First-principles data

formula, symmetry, theory, Re(ε) at 633 nm, imaginary part of the relative permittivity at 633 nm
CaMg2Au, Cmcm, DFT-r2SCAN, -10, 12
orthorhombic Sr₂NiRhSn₄ intermetallic, "Amm2, orthorhombic", DFT-r2SCAN, 2.1, 11
hexagonal Ti₃MnPd₂Al₃ intermetallic, "P-62m, hexagonal", DFT-r2SCAN, 5.4, 28
tetragonal Ca₂Cu₃InGa₄ intermetallic, "P-4m2, tetragonal", DFT-r2SCAN, -11, 17
1T-NbSe2, P-3m1, r2SCAN+rVV10, 0.33, 4.9
tetragonal ScW₄Mo₅ intermetallic, "P4/mmm, tetragonal", DFT-r2SCAN, -6.1, 34
orthorhombic LaMnNi₄ intermetallic, "Cmmm, orthorhombic", DFT-r2SCAN, -3.9, 21
monoclinic Pd₅Pt₅Cu₂ intermetallic, "C2/m, monoclinic", DFT-r2SCAN, -20, 21